DFT results

The (001) surface of A15 molybdenum (10.6 Å thick layer) was studied in HSE06, where its workfunction equals 4.13 eV. In the lab, Mo (Im-3m) shows a work function of 4.4 eV (single crystal, (001) face).
Within r2SCAN+rVV10, Mg substituting for Y in perovskite YTiO3 (space group Pnma) (1 in 8) is found to have a ΔE_sub of 2.02 eV.
Ag substituting for Ti (site 3 of 3) in Ta4Ti3C7 (space group R3m) (16.7% Ag) was studied in r2SCAN (remark: doubtful: a label or description may not fit the structure that was computed), where its average of the 6 shortest interatomic distances from the doping site equals 2.455 Å.
Within PET-OMAD-S (machine-learned potential), a germanium-for-arsenic substitution (next to 4 Ga) in Ga4BAs5 (space group I-4, #82) (sublattice concentration 1/15) is found to have a ΔE_sub of 0.97 eV.
LiCrBr4 (space group P2/m, #10) was studied in r2SCAN+rVV10, where its magnetic moment per atom equals 0.50 μB per atom.
Within LDA, a neutral Si-on-Ge antisite (next to 2 Ge and 2 Si) in Ge5Si9C2 (space group Pm) (32-atom cell, from the pure elements) (remark: doubtful: it includes the strain energy of another functional's geometry) is found to have a defect formation energy of -0.09 eV.
Within LDA, UCo2Ge2 (space group I4/mmm, #139) is found to have a N(E) within ~0.4 eV of EF of 1.826 states/eV per atom, a spin polarisation in the vicinity of the Fermi level of 52.64 % and a highest spin moment of any atom of 1.441 Bohr magnetons.
Within r2SCAN, a neutral lanthanum-on-rhodium antisite defect in LaRh2Zn3 (space group P6/mmm, #191) (36-atom supercell) is found to have a N(E) within ~0.4 eV of EF of 0.516 states/eV per atom.
A silver-for-copper substitution in HfCu2 (space group P6/mmm, #191) (sublattice concentration 1/24) was studied in HSE06 (remark: doubtful: it includes the strain energy of another functional's geometry), where its ΔE_sub equals 0.44 eV.
Mg5ZnGe3O12 (space group P1, #1) was studied in r2SCAN, where its theoretical Eg equals 3.84 eV.
Within N12, a neutral missing copper atom in PdAu3Cu2In3 (space group P-62m, #189) (27-atom supercell) is found to have a N(E) within ~0.4 eV of EF of 0.365 states/eV per atom.
Zr5NbPt2 (space group P-4m2) was studied in r2SCAN (remark: doubtful), where its mixing energy relative to Nb3Pt and Zr3Pt in the Pm-3n structure equals -3.280 meV per atom.
Within rVV10, Sb6S4Se2Te3 (space group Cm, #8) is found to have an average volume per atom of 29.0 A^3/atom.
Within rev-vdW-DF2, a neutral Al vacancy (next to 10 Al and 2 Cr) in CrAl7 (space group Fm-3m) (32-atom cell, Al-rich) (remark: doubtful: it includes the strain energy of another functional's geometry) is found to have a defect formation energy of 0.84 eV.
Within HSE06, Pt4Cu (space group I4/m, #87) is found to have a N(E) within ~0.2 eV of EF of 0.789 states/eV per atom.
Within optPBE-vdW, the (100) surface of Ca3Pd (space group Pnma, #62) (7.7 Å thick layer) (remark: doubtful) is found to have a N(E) within ~0.2 eV of EF of 0.828 states/eV per atom.
Within HSE06, Ru5Rh (space group R32, #155) is found to have a theoretical Eg of 0.00 eV.
Within r2SCAN, Cs2K2CdP2 (space group R-3m, #166) is found to have a C33 of 35.00 GPa, a C44 of 4.27 GPa, a Poisson's ratio (Voigt–Reuss–Hill average) of 0.320, a longitudinal wave velocity of the polycrystalline aggregate of 2.842 km s⁻¹, a transverse sound velocity vt of the polycrystalline aggregate of 1.463 km s⁻¹ and a θD from elastic constants of 141.3 K.
A tantalum-for-niobium substitution in Nb3In (space group Pm-3n, #223) (sublattice concentration 1/24) was studied in BLYP (remark: doubtful: it includes the strain energy of another functional's geometry), where its ΔE_sub equals 0.21 eV.
Within PBEsol, Mo2Ir3Si4 (space group Imm2, #44) is found to have a theoretical Eg of 0.00 eV.
Within PET-MAD-S 1.6 (machine-learned potential), a zirconium-for-yttrium substitution in Y2Au3Ga4Al (space group C222, #21) (sublattice concentration 1/6) is found to have a ΔE_sub of 1.45 eV.
Within HSE06, LaAg6Al2 (space group P4/mmm, #123) is found to have a N(E) within ~0.4 eV of EF of 0.360 states/eV per atom.
cubic BaFeO3 (space group Pm-3m) was studied in HSE06, where its N(E) within ~0.4 eV of EF equals 0.091 states/eV per atom and its highest spin moment of any atom equals 3.723 Bohr magnetons.
The (100) surface of ScCoH3 (space group Cmcm, #63) (5.2 Å thick layer) was studied in PBEsol, where its surface energy γ equals 1.91 J/m².
Within r2SCAN, the (100) surface of InNiO3 (space group Pnma, #62) (10.6 Å thick layer) (remark: doubtful: two programs disagree under PBEsol) is found to have a magnetic moment per atom of 0.20 μB per atom.
Within HSE06, the (110) surface of Ra2CaWO6 (space group Fm-3m) (6.0 Å film) is found to have an electron affinity (EA) of 2.15 eV.
Within HSE06, a beryllium-for-aluminum substitution (site 1 of 2) in D022 tantalum trialuminide (3.7% Be substitution) is found to have a N(E) within ~0.4 eV of EF of 0.158 states/eV per atom.
ScInN2 (space group Pmc2_1, #26) was studied in r2SCAN, where its effective mass of electrons equals 0.35 m₀.
Within PBEsol, the (11-20) surface of Cu4Al3 (space group R3m, #160) (6.8 Å thick layer) is found to have a workfunction of 4.37 eV.
The (100) surface of MgZn2S2Se (space group Imm2, #44) (11.7 Å thick layer) was studied in LDA, where its electron affinity (EA) equals 4.00 eV.
Cu2LaSbO2SSe (space group Imm2, #44) was studied in SevenNet-l3i5+D3(BJ) (machine-learned potential), where its incompressibility equals 87 GPa.
A neutral platinum-on-silicon antisite defect (site 1 of 3) in Y2PtNi3Si4 (space group P-4m2, #115) (30-atom supercell) was studied in r2SCAN, where its N(E) within ~0.4 eV of EF equals 0.524 states/eV per atom.